Task: estimate the HSE06, without spin-orbit coupling result for monoclinic TiSi₃₉C₄₀ (space group Pm) (wavelength: 355, thickness: 2000, diameter: 80, bias: 5, gap: HSE06, bands: semilocal).
Answer: computed band gap in the photodiode 2.90 eV

Task: estimate the HSE06, with r²SCAN's spin-orbit correction result for zinc-blende YN (wavelength: 266, thickness: 1000, diameter: 30, bias: 2, gap: HSE06, bands: hse06).
Answer: computed band gap in the photodiode 3.04 eV

Q: What does HSE06, with r²SCAN's spin-orbit correction give for tetragonal NaLiZn₄In₂Te₈ (space group P4̄2m) (wavelength: 470, thickness: 400, diameter: 20, bias: 0.8, gap: HSE06, bands: semilocal)?
A: The computed band gap in the photodiode is 1.71 eV.

Q: What does HSE06, without spin-orbit coupling give for orthorhombic AlN (space group Pbam) (wavelength: 193, thickness: 2000, diameter: 80, bias: 5, gap: HSE06, bands: semilocal)?
A: The computed band gap in the photodiode is 5.46 eV.

Task: estimate the HSE06, with r²SCAN's spin-orbit correction result for orthorhombic SrGe₂O₅ (space group Pbam).
Answer: computed band gap in the photodiode 4.17 eV

Q: What does G₀W₀@r²SCAN, with r²SCAN's spin-orbit correction give for orthorhombic LaGaGeO₅ (space group Pbam) (wavelength: 193, thickness: 1200, diameter: 40, bias: 3, gap: G0W0, bands: semilocal)?
A: The computed band gap in the photodiode is 5.59 eV.

Task: estimate the HSE06, with r²SCAN's spin-orbit correction result for orthorhombic PbSn₇O₁₆ (space group Cmmm).
Answer: computed band gap in the photodiode 2.36 eV

Task: estimate the HSE06, with r²SCAN's spin-orbit correction result for Cd2B2O5 (space group P-1) (wavelength: 248, thickness: 2000, diameter: 80, bias: 5, gap: HSE06, bands: semilocal, electron mobility: 100) (remark: with an input set by hand).
Answer: computed band gap in the photodiode 4.32 eV

Task: estimate the HSE06, with r²SCAN's spin-orbit correction and a shift set by hand result for monoclinic RuAs₄ (space group C2/c) (wavelength: 980, thickness: 1000, diameter: 20, bias: 1, gap: HSE06, bands: hse06, shift: -0.28) (remark: with an input set by hand).
Answer: computed band gap in the photodiode 0.60 eV

Task: estimate the HSE06, with r²SCAN's spin-orbit correction result for Mg5ZnSn6Sb12 (space group I-4).
Answer: computed band gap in the photodiode 0.43 eV

Task: estimate the HSE06, with r²SCAN's spin-orbit correction result for LaVO4 (space group P21/c).
Answer: computed band gap in the photodiode 5.15 eV

Q: What does HSE06, with r²SCAN's spin-orbit correction give for rhombohedral LaIn(BO₃)₂ (space group R3̄) (wavelength: 193, thickness: 1200, diameter: 40, bias: 3, gap: HSE06, bands: semilocal)?
A: The computed band gap in the photodiode is 5.84 eV.

Task: estimate the HSE06, with r²SCAN's spin-orbit correction result for monoclinic SnGeSeS (space group P2₁/m) (wavelength: 670, thickness: 2500, diameter: 30, bias: 5, gap: HSE06, bands: semilocal).
Answer: computed band gap in the photodiode 1.27 eV

Q: What does HSE06, with r²SCAN's spin-orbit correction give for SrBiO3 (space group P21/c)?
A: The computed band gap in the photodiode is 1.27 eV.

Q: What does HSE06, with r²SCAN's spin-orbit correction give for rhombohedral Rb₂Sn₂O₃ (space group R3̄m) (wavelength: 580, thickness: 600, diameter: 10, bias: 0.5, gap: HSE06, bands: semilocal)?
A: The computed band gap in the photodiode is 1.55 eV.

Q: What does HSE06, with r²SCAN's spin-orbit correction give for rhombohedral In₂Al₃BiSb₄ (space group R3m) (wavelength: 980, thickness: 1000, diameter: 20, bias: 1, gap: HSE06, bands: hse06)?
A: The computed band gap in the photodiode is 0.71 eV.

Q: What does HSE06, with r²SCAN's spin-orbit correction give for β′-MoO₃ (space group P2₁/c) (wavelength: 355, thickness: 2000, diameter: 50, bias: 3, gap: HSE06, bands: semilocal)?
A: The computed band gap in the photodiode is 2.75 eV.

Q: What does HSE06, with r²SCAN's spin-orbit correction give for rhombohedral K₂Na₂ZnAs₂ (space group R3̄m)?
A: The computed band gap in the photodiode is 1.23 eV.

Q: What does HSE06, with r²SCAN's spin-orbit correction give for thortveitite-type In₂Si₂O₇ (wavelength: 248, thickness: 2000, diameter: 80, bias: 5, gap: HSE06, bands: semilocal)?
A: The computed band gap in the photodiode is 4.72 eV.

Q: What does HSE06, with r²SCAN's spin-orbit correction give for AlGeSe (space group R-3m)?
A: The computed band gap in the photodiode is 1.28 eV.

Task: estimate the HSE06, with r²SCAN's spin-orbit correction result for orthorhombic BaGe₂PN₅ (space group Pna2₁).
Answer: computed band gap in the photodiode 3.22 eV

Q: What does HSE06, with r²SCAN's spin-orbit correction give for trigonal Y₄O₅S (space group P3̄m1) (wavelength: 266, thickness: 1000, diameter: 30, bias: 2, gap: HSE06, bands: semilocal)?
A: The computed band gap in the photodiode is 4.21 eV.

Q: What does HSE06, without spin-orbit coupling give for KBO2 (space group R-3c) (wavelength: 193, thickness: 1200, diameter: 40, bias: 3, gap: HSE06, bands: semilocal)?
A: The computed band gap in the photodiode is 5.98 eV.

Q: What does HSE06, with r²SCAN's spin-orbit correction give for cubic Si₂₇As₄ (space group I4̄3m) (wavelength: 850, thickness: 600, diameter: 5, bias: 1.2, gap: HSE06, bands: hse06)?
A: The computed band gap in the photodiode is 1.03 eV.

Q: What does HSE06, with r²SCAN's spin-orbit correction give for rhombohedral Ge₂TeSe (space group R3m) (wavelength: 1280, thickness: 2500, diameter: 30, bias: 5, gap: HSE06, bands: semilocal)?
A: The computed band gap in the photodiode is 0.62 eV.

Task: estimate the HSE06, with r²SCAN's spin-orbit correction result for monoclinic HfTe₂O₈ (space group P2₁) (wavelength: 266, thickness: 1200, diameter: 40, bias: 3, gap: HSE06, bands: semilocal).
Answer: computed band gap in the photodiode 3.06 eV

Task: estimate the HSE06, with r²SCAN's spin-orbit correction result for orthorhombic BaCd₂As₂ (space group Pnma) (wavelength: 940, thickness: 600, diameter: 5, bias: 1.2, gap: HSE06, bands: hse06).
Answer: computed band gap in the photodiode 0.81 eV

Task: estimate the HSE06, with r²SCAN's spin-orbit correction result for Ba4SrO5 (space group I4/mmm) (wavelength: 248, thickness: 2000, diameter: 80, bias: 5, gap: HSE06, bands: semilocal).
Answer: computed band gap in the photodiode 3.34 eV

Q: What does HSE06, with r²SCAN's spin-orbit correction give for orthorhombic perovskite LaGaO₃ (wavelength: 193, thickness: 2000, diameter: 50, bias: 3, gap: HSE06, bands: semilocal)?
A: The computed band gap in the photodiode is 5.45 eV.

Q: What does HSE06, with r²SCAN's spin-orbit correction give for RhIrSe3 (space group R3c) (wavelength: 980, thickness: 1500, diameter: 20, bias: 2, gap: HSE06, bands: hse06)?
A: The computed band gap in the photodiode is 0.49 eV.

Q: What does HSE06, with r²SCAN's spin-orbit correction give for tetragonal Bi₂HfO₄F₂ (space group I4/mmm) (wavelength: 248, thickness: 2000, diameter: 80, bias: 5, gap: HSE06, bands: semilocal)?
A: The computed band gap in the photodiode is 3.76 eV.

Q: What does HSE06, with r²SCAN's spin-orbit correction give for monoclinic InSiSe₃ (space group C2/m)?
A: The computed band gap in the photodiode is 1.81 eV.